| compound | space group | system | functional | remark | result |
|---|---|---|---|---|---|
| Mg$_6$S$_5$Se | C2/m, no. 12 | substitutional Te on the Se site, 1/6 substitution | HSE06 | - | lattice constant a 6.440 Å; lattice constant b 11.15 Å; lattice constant c 6.434 Å; mean distance from the doped site to its 6 nearest neighbours 2.784 Å; change in volume per atom 0.884 % |
| TaMn$_4$Al$_3$ intermetallic | P4/mmm, no. 123 | (110) face, 6.3 Å thick | PBEsol | - | work function 4.75 eV |
| ordered AlP$_{0.2}$As$_{0.2}$Sb$_{0.6}$ (010) | Imm2, no. 44 | 4.2 Å thick | HSE06 | - | mean distance to the nearest neighbour 2.482 Å; distance between the film's outermost nuclei 3.512 Å; shortest distance between two atoms 2.281 Å |
| tantalum vanadium silicide (Ta$_4$V$_2$Si$_5$) | C2/c, no. 15 | substitutional Ge on the Si site (next to 3 Si, 5 Ta and 2 V), 1/20 substitution | r2SCAN | - | density of states within about 0.4 eV of the Fermi level 0.510 states/eV per atom |
| calcium ruthenium phosphide (CaRu$_6$P$_4$) | P$\bar{6}$m2, no. 187 | neutral vacancy on the P sublattice (9-fold site), 33-atom host supercell | r2SCAN-L | - | density of states within about 0.4 eV of the Fermi level 0.775 states/eV per atom |
| K₄ZnAsP | #160 | Cs(K) center (next to 3 As, 6 K and 1 P), 1/16 substitution | HSE06@PBE | - | calculated widest gap near the Fermi level 1.450 eV; calculated gap between filled and empty levels 1.450 eV |
| orthorhombic BeSiN$_2$ | Pna2$_1$, no. 33 | substitutional Ga on the Be site, 1/8 substitution | GW (G₀W₀@HSE06) | - | calculated widest gap near the Fermi level 3.865 eV; calculated gap between filled and empty levels 1.847 eV |
| hafnium niobium carbide (HfNb$_2$C$_3$) | P$\bar{3}$m1, no. 164 | substitutional Ta on the Nb site, 1/8 substitution | PBEsol | - | substitution energy -0.16 eV |
| YAg7Al5 | C2 | neutral Ag-on-Al antisite (site 2 of 3), 26-atom cell | r2SCAN | - | density of states within about 0.4 eV of the Fermi level 0.306 states/eV per atom |
| MnP-type IrSi (110) | Pnma, no. 62 | 5.6 Å thick | HSE06 | doubtful: it includes the strain energy of another functional's geometry | surface energy 2.38 J/m2 |
| NbCu$_3$S$_2$Te$_2$ | Cmm2, no. 35 | substitutional Bi on the Te site, 1/8 substitution | MACE-MPA-0 (machine-learned potential) | - | substitution energy 1.45 eV |
| sodium copper fluoride (NaCuF$_3$) | Pnma, no. 62 | - | r2SCAN | doubtful: two programs disagree under PBEsol | magnetic moment 0.20 μB/atom |
| K2PbHgCl6 | R3 | Ba substituting for K (site 2 of 2), 1 in 6 | DD-RSH-CAM | - | calculated gap between filled and empty levels 2.066 eV; net spin moment of the cell 1 μB; largest spin moment on one atom 0.447 μB |
| ordered In$_{0.25}$Al$_{0.75}$N | Cmmm, no. 65 | substitutional Cd on the In site, 1/4 substitution | HSE06 | - | calculated gap between filled and empty levels 0.000 eV |
| lanthanum copper zinc silicide (La$_2$CuZnSi$_2$) | P$\bar{6}$m2, no. 187 | (11$\bar{2}$0) face, 6.2 Å thick | PBEsol | - | surface energy 1.42 J/m2 |
| hafnium tungsten oxide (HfWO$_4$) | I4$_1$md, no. 109 | (110) face, 4.8 Å thick | PBEsol | - | surface energy 1.48 J/m2 |